Computed values

According to DFT (r2SCAN), La3GdO4Cl4 [Pmm2] has an incompressibility of 76 GPa.
At the r2SCAN+rVV10 level, PaO2(OH)·3H2O [P-1] shows a crystal density of 4.38 g/cm³, a decomposition energy ΔEd (compound minus competing phases) of 30 meV per atom and a cohesive energy of 4.60 eV/atom.
According to r2SCAN+rVV10, K2Au2TiTe4 [I222] has a magnetic moment of 0.00 μ_B/atom.
At the r2SCAN+U level, Sm2MnRhO6 [P-1] (remark: 4f moments left out) shows a maximum local moment m_max of 3.33 μB, a saturation magnetization of 0.00 T and an energy advantage of parallel spin alignment over the best alternative arrangement of -6.3 meV per magnetic atom.